At the r2SCAN+rVV10 level, GaCl3 on hydroxylated β-Ga2O3(010) with 5.8 nm⁻² terminal and 5.8 nm⁻² bridging OH (associative (non-dissociative) adsorption at 0.73 nm⁻²) shows an adsorbate net charge from Bader analysis of -0.08 e and an adsorbate-induced shift of the vacuum level of 0.64 eV.